First-principles data

harmonic transition-state theory on optB88-vdW//rev-vdW-DF2 gives the reaction Ni(dmap)2* + H* → Ni(dmap)* + Hdmap* on Ni/Si-terminated NiSi(111) precovered with 2.6 H per nm² (1.54 nm² cell, Hdmap: 1-dimethylamino-2-propanol, dmap: 1-dimethylamino-2-propoxide) (remark: the same calculation in rev-vdW-DF2 missed its lab check on clean surfaces' barriers; the layer rearranges into a higher form than its reference, and a lower one may exist; the barrier may be far too high, as the path may not begin at the reactant's lowest pose; the barrier may be too low, as DFT didn't follow the whole path; may be too fast, as any rise to the separated fragments isn't counted) a log10(kf/s⁻¹) at 200 °C, per site at unit coverages of -12.1, a log10(kf/s⁻¹) at 300 °C, per site at unit coverages of -7.7 and a log10(kf/s⁻¹) at 400 °C, per site at unit coverages of -4.6. r2SCAN+rVV10 gives the GaAs(110)-supported Fe_6 cluster (bare support) (unreacted with the surface) (remark: this method missed its lab check; a larger cell may hold a lower, longer shape; rests on an intact structure that is metastable against reacting with the surface; the flat form may be barely stable, or a saddle; its magnetic state differs between methods; the flat form isn't level) an energy of the non-flat (heaped or upright) geometry referenced to the flat-lying geometry of -1.23 eV. r2SCAN+rVV10 predicts that the etch step (*Ge)GeF3 + H2O(g) → *GeH + GeF3(OH)(g) (H2O breaking the last Ge-Ge back bond; once the site has reacted with 2 F2) on Ge(100)-(2×1):F with one F per dimer atom (1.28 nm² cell) (remark: this method missed its lab check on barriers; a barrierless path may exist; a higher saddle may lie on the way; other bonds change too; the saddle covers only a later part of the step) has an E_act (adsorbed reactants → TS) of 1.66 eV and a transition-state energy relative to the separated reactants of 0.70 eV. DFT-PBEsol gives the band of the symmetric N-C stretch of CH3 bonded to N (mixed with the torsion of OH bonded to Si; the lower in wavenumber of 2 such; one mode per cell) at the reacting site after the step O-SiMe3* + SiH(NMe2)3 → O-SiH(NMe2)2* + SiMe3(NMe2) (earlier: SiMe3(NMe2) binds at O-H and loses NMe2 as HNMe2) on α-cristobalite SiO2(101) slab bearing 4.9 single silanols (≡Si-OH) per square nanometer of surface (1.6 nm² cell) (remark: not checked against measurements; the product may have lower forms) an IR band intensity per simulation cell (electric field along the surface normal) of 38 km/mol.